First-principles data

Q: What does DFT (LDA) give for Ta5Rh4Pt(110) in P4/mmm (8.0 Å thin film)?
A: The calculated band-gap energy is 0.0 eV.

Q: What does DFT (LDA) give for Zn2GaPN4(100) in I-4 (8.9 Å thin film)?
A: The conduction band minimum below the vacuum level is 5.8 eV.

Task: estimate the BEEF-vdW result for a neutral lanthanum-on-gold antisite defect (La_Au) (site 2 of 3) in LaAu6 in C2/c (28-atom host supercell, Au-rich regime) (remark: doubtful: it includes the strain energy of another functional's geometry).
Answer: E_form 2.7 eV

Q: What does DFT (LDA) give for the (001) surface of Ba2VO4 in I4/mmm (19.9 Å film) (remark: doubtful)?
A: The vacuum work function is 1.0 eV.

Task: estimate the hybrid DFT (HSE06) result for a sodium dopant on an indium site (Na_In) in CuAl2-type AgIn2 (on 1 of 16 sublattice sites) (remark: doubtful: it includes the strain energy of another functional's geometry).
Answer: ΔE_sub -0.2 eV

Task: estimate the DFT-PBEsol result for Na6H2ClF3 in Cm.
Answer: ε_s 9

Q: What does MACE-MPA-0 (machine-learned potential) give for Ga2PSb in Pmc21?
A: The ΔE_f is -0.3 eV per atom.

Q: What does r2SCAN+rVV10 give for Zr2AlN(11-20) in R-3m (4.8 Å thin film)?
A: The surface energy is 2.1 J m⁻².

Q: What does rev-vdW-DF2 give for a neutral bismuth self-interstitial (Bi_i) in La6GeBi2Te3 in C2/m (36-atom simulation cell, with respect to the elemental phases) (remark: doubtful: it includes the strain energy of another functional's geometry)?
A: The E_form is 2.1 eV.

Q: What does DFT (r2SCAN) give for a neutral Ca-on-Al antisite in Ca2RhAl3 in R-3m (24-atom cell, from the pure elements)?
A: The E_form is 2.1 eV.

Task: estimate the r2SCAN+D3(BJ) result for CN(010) in Pnnm (15.8 Å thin film) (remark: doubtful).
Answer: vacuum work function 4.3 eV

Task: estimate the DFT-PBEsol result for the (110) surface of Zr2TiAu in P4/mmm (4.4 Å film).
Answer: surface energy 1.7 J m⁻²

Task: estimate the DFT-PBEsol result for ScIn2Al2N5 in Cm.
Answer: ΔE_f -0.9 eV per atom

Task: estimate the PET-OMat-S (machine-learned potential) result for ZrTiAs2 in R3m (remark: without LO-TO splitting).
Answer: highest-frequency Γ mode without LO–TO splitting 283 cm⁻¹

Q: What does hybrid DFT (HSE06) give for a carbon dopant on a silicon site (C_Si) (site 7 of 7) in Sn3Ge2Si7 in P3m1 (on 1 of 21 sublattice sites)?
A: The calculated max. energy gap near E_F is 0.710 eV and the calculated highest occupied to lowest unoccupied eigenvalue gap is 0.710 eV.

Q: What does DFT-PBEsol give for Te substituting for S (next to 2 Cd and 2 Zn) in CdZnS2 in I-4m2 (1 in 16)?
A: The calculated max. energy gap near E_F is 0.961 eV and the calculated highest occupied to lowest unoccupied eigenvalue gap is 0.961 eV.

Q: What does hybrid DFT (HSE06) give for a bismuth dopant on a tellurium site (Bi_Te) in Ag5PO4Te in P4/nmm (on 1 of 4 sublattice sites) (remark: doubtful: it includes the strain energy of another functional's geometry)?
A: The ΔE_sub is 1.4 eV.

Q: What does r2SCAN+rVV10 give for the (010) surface of Fe2CoNi3 in Cmmm (5.2 Å film)?
A: The vacuum work function is 4.7 eV.

Task: estimate the DFT-PBEsol result for LaMnFeSi2 in I-4m2.
Answer: N(E) within ~0.4 eV of E_F 0.765 states/eV per atom, spin polarization around the Fermi energy -27.89 % and maximum local spin moment 2.136 Bohr magnetons

Task: estimate the DFT (r2SCAN) result for LuSc3Ni2Ga2 in I4mm.
Answer: volume 18 Å³ per atom

Task: estimate the vdW-DF-cx result for NbVRh2In in I4mm (remark: doubtful: the average over energy may be far from the value at the Fermi level itself, and can even change the other way).
Answer: N(E) within ~0.4 eV of E_F 0.828 states/eV per atom

Task: estimate the DFT (r2SCAN) result for Mg6Te5Se in C2/m.
Answer: volume 25 Å³ per atom

Q: What does HSE12s give for a (010) film of BeZnSe2 (about 8 Å thick ({110} on the underlying cubic axes), with Te for the outermost Se)?
A: The ionization potential (IP) is 5.1 eV.

Task: estimate the DFT (r2SCAN) result for a copper dopant on a platinum site (Cu_Pt) (next to 4 Mg and 8 Pt) in MgPt6Ga in P4/mmm (on 1 of 24 sublattice sites).
Answer: N(E) within ~0.4 eV of E_F 0.631 states/eV per atom